We ran PBE0-D3(BJ)//ωB97X-D3(BJ) on the reaction HOBr(g) → BrO(g) + H(g) (remark: not checked against measurements) and found that its D_0 is 3.93 eV.
When the gas-phase dissociation Ru(allyl)Cl(CO) → Ru(allyl)Cl + CO is calculated with ωB97M-V//ωB97X-D3(BJ) (remark: not checked against measurements; far from the other functionals), the D_0 is 1.75 eV.
We ran CCSD(T)//ωB97X-D3(BJ) on the gas-phase dissociation As(OH)3 → As(OH)2 + OH (remark: not checked against measurements) and found that its D_0 is 3.97 eV.
We ran B2GP-PLYP-D3(BJ)//ωB97X-D3(BJ) on the WF2 + NH2 dissociation channel of the isolated WF2(NH2) molecule (remark: not checked against measurements; a ground state's spin is unsure) and found that its D_0 is 3.85 eV.
When the gas-phase dissociation WCl5(NHMe2) → WCl4(NHMe2) + Cl is calculated with PBE0-D3(BJ)//ωB97X-D3(BJ) (remark: not checked against measurements), the D_0 is 2.74 eV.
We ran ωB97M-V//ωB97X-D3(BJ) on the RhCl2 + OH dissociation channel of the isolated RhCl2(OH) molecule (remark: not checked against measurements; a ground state's spin is unsure) and found that its D_0 is 2.09 eV.
When the reaction C5F10O(g) → (CF3)2CFC(O)CF2(g) + F(g) (parent molecule: perfluoro(3-methyl-2-butanone)) is calculated with ωB97M-V//ωB97X-D3(BJ) (remark: not checked against measurements), the D_0 is 4.76 eV.
When the reaction MoOClI(g) → MoOI(g) + Cl(g) is calculated with ωB97M-V//ωB97X-D3(BJ) (remark: not checked against measurements), the D_0 is 4.44 eV.
We ran r²SCAN-D4//ωB97X-D3(BJ) on the reaction ZrF3(NH2)(g) → ZrF2(NH2)(g) + F(g) (remark: not checked against measurements) and found that its D_0 is 6.64 eV.
When the gas-phase dissociation Ir(Me-amd)(C2H4) → Ir(C2H4) + Me-amd (Me-amd: N,N'-dimethylacetamidinato) is calculated with r²SCAN-D4//ωB97X-D3(BJ) (remark: not checked against measurements), the D_0 is 3.57 eV.
We ran ωB97M-V//ωB97X-D3(BJ) on the reaction ReH4(g) → ReH3(g) + H(g) (remark: not checked against measurements; a ground state's spin is unsure) and found that its D_0 is 2.84 eV.
When the dissociation of gaseous ReH into Re and H atoms is calculated with ωB97M-V//ωB97X-D3(BJ) (remark: not checked against measurements), the D_0 is 2.10 eV.
We ran B2GP-PLYP-D3(BJ)//ωB97X-D3(BJ) on the reaction CoF2(g) → CoF(g) + F(g) (remark: not checked against measurements; a ground state's spin is unsure) and found that its D_0 is 5.51 eV.
When the reaction SiOClBr(g) → SiClBr(g) + O(g) is calculated with CCSD(T)//ωB97X-D3(BJ) (remark: not checked against measurements), the D_0 is 5.46 eV.
When the gas-phase dissociation MoCpMe2 → MoMe2 + Cp is calculated with r²SCAN-D4//ωB97X-D3(BJ) (remark: not checked against measurements; a ground state's spin is unsure), the D_0 is 3.01 eV.
When the reaction Si(GeH3)F3(g) → Si(GeH3)F2(g) + F(g) is calculated with B2GP-PLYP-D3(BJ)//ωB97X-D3(BJ) (remark: not checked against measurements), the D_0 is 6.76 eV.